Calculated properties

| Compound | Space group | Case | observed | Theory | Remark | Electron affinity (EA) from the DD-RSH-CAM hybrid functional [eV] | DD-RSH-CAM ionization energy (IE) of the lowest-energy facet [eV] |
|---|---|---|---|---|---|---|---|
| GaAs(110) surface | - | - | electron affinity = 4.07 eV (single crystal, (110) face, photoelectric threshold minus gap), ionisation energy = 5.49 eV ((110) face, photothreshold) | DD-RSH-CAM, as a correction to r²SCAN+rVV10 | - | 3.67 | 5.29 |
| KAlTe2(110) surface | I4/mcm, No. 140 | - | - | DD-RSH-CAM, as a correction to r²SCAN | - | 1.05 | 4.03 |
| K4P2O7(10-10) surface | P63/mmc, No. 194 | - | - | DD-RSH-CAM, as a correction to r²SCAN | the crystal distorts in a learned potential | -1.27 | 7.28 |
| Na2SiTeO6(0001) surface | R3, No. 146 | - | - | DD-RSH-CAM, as a correction to r²SCAN | - | -0.53 | 7.05 |
| Sr2Pb3O8(31-1) surface | C2/m, No. 12 | - | - | DD-RSH-CAM, as a correction to r²SCAN | about 2.6 eV less on a face of like energy | 4.40 | 8.07 |
| Pb2O3(100) surface | P21/c, No. 14 | - | - | DD-RSH-CAM, as a correction to r²SCAN | - | 3.67 | 6.19 |
| Sn2P2S6 | R-3 | (0001) surface | - | DD-RSH-CAM, as a correction to r²SCAN+rVV10 | - | 3.82 | 6.04 |
| Ga2AlN3(010) surface | Imm2, No. 44 | - | - | DD-RSH-CAM, as a correction to r²SCAN | - | 2.70 | 7.03 |